Simulation summary

We ran HISS on BaO3Sb (space group No. 148) and found that its volume is 15 Å³ per atom.
When Be2N3P (space group No. 36) is calculated with PET-MAD-S 1.6+D3(BJ) (machine-learned potential), the volume is 8 Å³ per atom.
When stannite CdCu2GeSe4 (space group No. 121) ((001) biaxial strain, ε = -1.2%) is calculated with PET-OMAD-S (machine-learned potential), the volume is 22 Å³ per atom.
When CSi6Sn3 (space group No. 44) (at 1 gigapascals) is calculated with vdW-DF2, the volume is 24 Å³ per atom.
When CrP4 (space group No. 71) is calculated with SCAN+rVV10 (remark: doubtful), the volume is 19 Å³ per atom.
When GeI6InSb (space group No. 149) is calculated with DFT-PBEsol, the volume is 41 Å³ per atom.
We ran DFT-r2SCAN on HgP2Rb4 (space group No. 166) and found that its volume is 40 Å³ per atom.
When AgTi2 (space group No. 139) (-1% [100] uniaxial strain) is calculated with DFT (LDA), the volume is 16 Å³ per atom.
When BeCd3SeTe3 (space group No. 160) is calculated with BEEF-vdW, the volume is 31 Å³ per atom.
We ran r²SCAN+D3(BJ) on AlAs2GaIn2PSb (space group No. 8) and found that its volume is 26 Å³ per atom.
When Ca3Se2Te (space group No. 164) is calculated with DFT-r2SCAN, the volume is 28 Å³ per atom.
We ran rev-vdW-DF2 on AsTl (space group No. 129) and found that its volume is 26 Å³ per atom.
We ran vdW-DF2 on NaAgC2 (space group P4/mmm) and found that its volume is 20 Å³ per atom.
We ran DFT-PBEsol on Cd2STe (space group No. 166) and found that its volume is 23 Å³ per atom.
When GeSc2Se (space group No. 166) is calculated with DFT (LDA), the volume is 19 Å³ per atom.
When Li2AgAl3Te6 (space group P31m) is calculated with PET-OMAD-S (machine-learned potential), the volume is 26 Å³ per atom.
When Hg6S2Se3Te (space group No. 156) is calculated with DFT-r2SCAN, the volume is 29 Å³ per atom.
We ran AM05 on Ba3NbO9Sn2 (space group No. 164) and found that its volume is 15 Å³ per atom.
We ran LAK on BY2 (space group No. 166) and found that its volume is 28 Å³ per atom.
When BaHfSe3 (space group P-1) is calculated with optPBE-vdW, the volume is 29 Å³ per atom.
We ran DFT-PBEsol on ZrNbMo2N4 (space group Pmm2) and found that its volume is 10 Å³ per atom.
We ran r²SCAN+D3(BJ) on Pt2Si2TiZr (space group No. 115) and found that its volume is 18 Å³ per atom.
We ran rigid-ion Morse (force field) on MgZnO2 (space group P-4m2) (at 3 GPa) and found that its volume is 12 Å³ per atom.
We ran rVV10 on WReS3Te (space group P3m1) and found that its volume is 20 Å³ per atom.
We ran DFT-PBEsol on Zr3C2Si (space group P63/mmc) and found that its volume is 15 Å³ per atom.
We ran DFT-r2SCAN on cubic perovskite BaMoO3 (+1% [001] uniaxial strain) and found that its volume is 13 Å³ per atom.
We ran vdW-DF-C09 on Ag2CdGeSeTe3 (space group No. 8) and found that its volume is 31 Å³ per atom.
When Ag3As (space group No. 221) is calculated with DFT-PBEsol, the volume is 29 Å³ per atom.
We ran DFT-r2SCAN on Ag2Ni3In (space group R-3m) and found that its volume is 15 Å³ per atom.
We ran rMS-RPBEl on Al3CoNiRu (space group No. 99) ((110) biaxial strain, ε = -1%) and found that its volume is 12 Å³ per atom.
When LaCd5 (space group P6/mmm) is calculated with r²SCAN+D3(BJ), the volume is 24 Å³ per atom.
We ran DFT (LDA) on At2BaCdH2O2 (space group No. 8) and found that its volume is 23 Å³ per atom.